First-principles data

ωB97M-V/C-PCM//B3LYP-D4 predicts that the aqueous cleavage of the Si-N bond of Si(NH2)3-N(CH3)SiH3 (a cluster model of SiCN) by OH⁻ (3 further explicit waters, etchant at 1 mol/L, associative path) (remark: this method missed its lab check; in ωB97M-V/SMD it lies below a neighboring minimum, so is no barrier from that side) has a Gibbs free energy change at 25 °C from the isolated reactants to the third transition state (transfer of hydrogen) of 65.5 kJ/mol.

TASK on r²SCAN geometries predicts that the F-43m phase of InP with Mg-for-In substitution at 6.25% of the In positions (doping level 1.2×10²¹ cm⁻³) (periodic array of neutral dopants, at the undoped r2SCAN+rVV10 lattice, no spin-orbit coupling) (remark: not checked against measurements) has a Fermi level position below the valence band maximum of the undoped host at the same hole concentration with a jellium background of 0.283 eV.

optB88-vdW//PBE0-D3(BJ) predicts that the gas-phase reaction Al(N(CH3)2)I2 → AlHI2 + CH3NCH2 (remark: the same calculation in ωB97M-V missed its lab check on main-group barriers; the saddle lies below the separated products) has a transition-state enthalpy relative to reactants at 298 K, one step of 144.9 kJ/mol.

ωB97M-V//ωB97X-D3(BJ) gives the gas-phase dissociation TiCl3Br⁻ → TiCl3 + Br⁻ (remark: not checked against measurements; unsure, as CCSD(T) disagrees) a D(0 K) of 2.77 eV.

RPBE on r²SCAN geometries gives vacancy-assisted Ag migration in WSi2 (tungsten silicide) (I4/mmm) (on Si's site, paired with a vacancy of Si) (remark: not checked against measurements; activation energies built on it missed their lab check) a barrier to migration parallel to the (001) plane of 0.61 eV, an upper-bound activation energy for migration in three dimensions of 1.61 eV and a peak energy of the highest impurity–vacancy exchange step, measured from the most strongly bound impurity–vacancy pair of 0.38 eV.

rev-vdW-DF2 predicts that the reaction HCOOH* → HCOO* + H* on Mo(110) precovered with 8.9 Cl per nm² (1.12 nm² cell) (remark: this method missed its lab check on clean surfaces' barriers; the layer rearranges into a higher form than its reference, and a lower one may exist) has a forward activation barrier from the adsorbed reactant of 0.50 eV and a reverse activation barrier from the separately adsorbed products of 0.76 eV.

HSE06-D3(BJ)//r²SCAN+rVV10 predicts that the reaction Li* + F* + HCl(g) → Li vacancy + LiCl(g) + HF(g) at a top Li atom (originally bonded to 5 F) on LiF(100) slab (1.18 nm² cell) (remark: r2SCAN+rVV10 missed its lab check on which materials etch) has a total reaction energy per atom removed of 3.81 eV.

CCSD(T)//PBE0-D3(BJ) gives the gas-phase reaction TiI4 + H2O → TiI3(OH) + HI (remark: not checked against measurements) a ΔrH(298 K) of 11.7 kJ/mol.

B3LYP-D4/C-PCM predicts that the first transition state in the aqueous cleavage of the Si-O bond of Si(OSiH3)(OH)2-OSiH3 (a cluster model of SiO2) by OH⁻ with N(CH3)4⁺ (3 further explicit waters, etchant at 1 mol/L, its parts already together, associative path; at this point: Si-O forms and H transfer) has a length of the Si–O bond to the leaving group of 1.644 Å, an abs(ν_imag) of 176 cm^-1, a forming Si–O bond distance of 2.416 Å and a ∠(forming bond, bond to LG) of 83 deg.

r²SCAN+rVV10//rev-vdW-DF2 gives the (001) facet of AlCu (C2/m) (outer planes as cut: Cu/Cu/Al/Al at depths of 0.0/0.1/1.3/1.5 Å, axes: 12.1 × 4.1 × 6.9 Å) (remark: not checked against measurements) a surface energy σ (at mid-range chemical potentials) of 1.99 J m⁻².

B2GP-PLYP-D3(BJ)//ωB97X-D3(BJ) gives the reaction AsH2(OH)(g) + e⁻ → AsH(OH)⁻(g) + H(g) (remark: not checked against measurements) a thermochemical reaction threshold ΔE(0 K) of 1.97 eV.

PBEsol ΔSCF on r²SCAN+rVV10 geometries predicts that a surface Ir atom (bonded to 9 Ir, and to F of the adsorbate; level with the adsorbate-free surface's top heavy atom; one of 3 alike) beside the adsorbed product of the step MoF6 → MoF5* + F* on clean Ir(111) surface (coverage 0.98 per nm²) (remark: its lab check passed, but had no case like this; the product may have lower forms) has an Ir 4f7/2 core-level binding energy relative to EF (calibrated against one experimental peak) of 60.70 eV and an Ir 4f7/2 core-level shift with respect to the substrate line of -0.11 eV.

r²SCAN+rVV10 gives (1-ethyl-1,4-cyclohexadiene)(ethylbenzene)ruthenium adsorbed on a full inhibitor layer of acetic acid (bound by AcOH + OH* → C2H3O2* + H2O; 0.7 per nm²) on SiOCH model surface of methylated a-SiO2 (2.8 Si-CH3/nm², 1.4 OH/nm²) (1.45 nm² cell) (remark: crowded by its periodic images; one patch of a glass that a learned potential made; the slab may have a lower form) a shortest distance from the molecule's H to the surface's Si of 2.93 Å, a height of the precursor Ru atom above the topmost heavy atom of the undisturbed layer of 1.3 Å and a net Bader charge of the adsorbed molecule of 0.01 e.

DFT (LDA) gives (Ca, Si)-codoped w-AlN with Ca on 4.17% and Si on 4.17% of cation sites (stress-free, one quasi-random Al44Ca2Si2N48 cell, single domain) (remark: not checked against measurements) a piezoelectric stress constant e33 of 1.62 C m⁻², a piezoelectric stress constant e31 of -0.64 C m⁻², a piezoelectric stress constant e15 of -0.39 C m⁻² and an effective thin-film piezoelectric coefficient e31,f of -1.18 C m⁻².

TASK gives oxygen-vacancy–nitrogen complex near the interface of an amorphous Al2O3 film on amorphous InGaZn4O7 (1.9 Å into the amorphous Al2O3 from interface 1) (remark: one site in one model; a metastable level in HSE06; includes a wider rearrangement of the stack; its depth differs with its charge; the same calculation in HSE06 missed its lab check) a thermodynamic charge-state transition energy (+3/+2) measured from the valence band top of amorphous InGaZn4O7 of 1.02 eV and a thermodynamic charge-state transition energy (+2/+1) measured from the valence band top of amorphous InGaZn4O7 of 0.62 eV.

ωB97M-V//r²SCAN+rVV10 predicts that SiH3(NMe2) adsorbed on Ge(100)-(2×1), with one Cl on each dimer atom (coverage 0.78 per nm², reacted: split into SiC2H8NCl (with Cl from the surface, unbound) and H (on Ge), 1 Si-H bond opened) (remark: not checked against measurements; other products may be lower) has an E_ads for reactive adsorption from the gas phase (negative if exothermic) of -1.01 eV.

optB88-vdW//rev-vdW-DF2 predicts that the reaction Ru(Me-amd)2(CO)2(g) + 1/3 Si3H8(g) → RuSi(s) + 2 CH3NCCH2(g) + 2 HCN(g) + 2 CO(g) + 13/3 H2(g) (Me-amd: N,N'-dimethylacetamidinate) (remark: this method missed its lab check, putting depositions too far uphill) has an electronic reaction energy ΔEr of 7.61 eV, a Gibbs free energy change at 200 °C for gaseous reactants and products each at 1 bar of 0.49 eV, a Gibbs free energy change at 300 °C for gaseous reactants and products each at 1 bar of -0.76 eV and a Gibbs free energy change at 400 °C for gaseous reactants and products each at 1 bar of -2.01 eV.

r²SCAN+rVV10 predicts that a free-standing ZrO2 slab (parent phase: polar orthorhombic Pca21, orientation: (111), cation layers: 8) (polar axis c, with 4 × (O replaced by 2 F) on each face per 46 Å² cell) (remark: not checked against measurements) has a bulk-referenced out-of-plane strain between cation planes 7 and 8 (labeled from the face with positive bound polarization charge) of 9.6 %.

r²SCAN+rVV10 predicts that a single In adatom on H-terminated Si(111) (one H per surface Si atom) (unreacted with the surface) (remark: this method missed its lab check) has a binding energy relative to the free atom (positive = bound) of 0.76 eV.

DFT-PBEsol predicts that the band of the antisymmetric deformation of CH3 bonded to Si (6 modes per cell) at the reacting site after the step SiMe3(NMe2) → SiMe3* + NMe2* on bare monoclinic HfO2(-111) (1.3 nm² cell) (remark: such values missed their lab check in r2SCAN+rVV10; the product may have lower forms) has an ω_harm (intensity-weighted mean) of 1374 cm^-1.

HSE06 on r²SCAN geometries gives a Ga atom (bonded to 4 O; 3.18 Å from the defect) at interstitial H (charge -1; as H on metal; nearest metals Ga at 1.6 Å, Zn at 3.1 Å, Zn at 3.2 Å, Ga at 3.2 Å and Zn at 3.3 Å) in a-InGaZnO4 at a low density of 5.24 g/cm³ (remark: such values missed their lab check; a learned potential made the glass; usually not the lowest form at this charge; the sign means little, as η is near 1) a ⁷¹Ga NMR quadrupolar coupling parameter C_Q of 20.4 MHz.

DD-PBE0 gives substitutional F at the O site in a-InGaZnO with In:Ga:Zn = 1:1:4 (at an O site originally bonded to Ga at 1.84 Å, Zn at 1.92 Å, In at 2.17 Å) (remark: a learned potential made the glass; not checked against measurements; one site in one model) a transition level ε(-1/+1) measured down from the CBM of -0.25 eV.

r²SCAN+rVV10 predicts that a slab model of the monoclinic Hf0.5Zr0.5O2 (100) surface (P21/c, free-standing, 7 cation layers) (Hf and Zr in alternate planes, bare) (remark: not checked against measurements) has a bond length averaged over cation layer 1 counting inward from the surface with the higher vacuum level E_vac of 2.078 Å, a bond length averaged over cation layer 2 counting inward from the surface with the higher vacuum level E_vac of 2.130 Å, a bond length averaged over cation layer 3 counting inward from the surface with the higher vacuum level E_vac of 2.135 Å, a bond length averaged over cation layer 4 counting inward from the surface with the higher vacuum level E_vac of 2.135 Å, a bond length averaged over cation layer 5 counting inward from the surface with the higher vacuum level E_vac of 2.133 Å and a bond length averaged over cation layer 6 counting inward from the surface with the higher vacuum level E_vac of 2.148 Å.

DFT-PBEsol gives Pca2₁ HfO2 with 3.12% Ba on cation sites, compensated by vacancies on 1.56% of O sites (clamped to the polar phase's (001) plane at -3% biaxial strain, in its own lowest orientation, one quasi-random Hf31BaO63 cell) (remark: not checked against measurements) a shortest pseudocubic lattice parameter of 4.870 Å, a median of the three pseudocubic lattice parameters of 5.091 Å and a max(apc, bpc, cpc) of 5.304 Å.

DFT-HSE06 predicts that a Tc-on-Ga substitution in wurtzite gallium(III) nitride (in its lowest form at each charge) (remark: not checked against measurements) has a transition level ε(0/+1) measured from the VBM of 2.36 eV, a dε(+1/0)/dP, referenced to the VBM of 2 meV/GPa and a pressure coefficient of the depth of the (+1/0) charge transition level below the conduction band edge of 36 meV/GPa.

DFT-HSE06 gives As on W's site in 2H-WSe2 (P63/mmc) (remark: this method missed its lab check on levels) a ZPL energy for electron capture by the 0 charge state of 0.95 eV, a Franck–Condon shift for electron capture at charge 0 of 0.03 eV, an emission peak energy for radiative electron capture in charge state 0 of 0.93 eV and an emission linewidth at 300 K for electron capture by the 0 charge state of 0.09 eV.

r²SCAN+rVV10 predicts that the band of the torsion of OH bonded to Si (mixed with the bend of NH bonded to two Si; 3 modes per cell) on (0001) surface of β-Si3N4 bearing 6.0 OH and 6.0 NH per square nanometer (1.5 nm² cell) (remark: less sure, as it couples to atoms that were held) has a weight of the assigned motion in the band of 56 %.

RPBE ΔSCF on r²SCAN+rVV10 geometries gives a C atom (in C5CrO5; bonded to O and Cr, and to 2 Ru of the surface) of reacted Cr(CO)6 (split into C5CrO5 (on Al and Ru) and CO (on Al and Ru)) on clean (110)-oriented RuAl surface (coverage 1.00 per nm²) (remark: its lab check passed, but had no case like this; other products may be lower) a C 1s core-level binding energy relative to EF (calibrated against one experimental peak) of 285.20 eV.

r²SCAN+rVV10 predicts that a perovskite (SrTiO3)_8 cell with 1 Sr missing and Ta occupying 2 of the Ti positions (lowest arrangement found, stress-free, space group P2) (remark: not checked against measurements) has a relative contribution of O orbitals to the VB edge of 0.98 and a Ti character of the CBM of 0.90.

PBEsol + dilute-defect thermodynamics predicts that interstitial Al in Al3Pd2 (P-3m1) (remark: not checked against measurements) has an effective defect formation energy in the stoichiometric compound at low temperature of 0.59 eV.

transition-state theory on rev-vdW-DF2//r²SCAN+rVV10 (no better than guessing on published processes) gives the initial uptake of bis(ethylcyclopentadienyl)ruthenium after the inhibitor pivalic acid (100 Pa; a layer with a one-molecule gap in each cell wherever it stays) on clean Cu(111) vs. methylated amorphous SiO2 as a proxy for SiOCH, with Si-CH3 and OH densities of 2.8 and 1.4 nm⁻² (precursor at 10 Pa) (remark: this method missed its lab check on sticking probabilities; first steps on ideal surfaces, not a film's selectivity; one patch of a glass that a learned potential made; the limits are for a further step that takes 1 s or no time; the slab may have a lower form; this approach missed its lab check on selectivity; uptake on Cu(111) is rough; uptake on SiOCH may be too high) a minimum log10 ratio of the uptake rate on Cu(111) to that on SiOCH at 150 °C of 6.3 and an upper limit of log10 of the uptake rate on Cu(111) over that on SiOCH at 150 °C of 9.2.

ωB97M-V//ωB97X-D3(BJ) predicts that gaseous PCl(NHMe) (name: chloro(methylamido)phosphorus) (remark: not checked against measurements) has an adiabatic ionisation energy of 6.79 eV.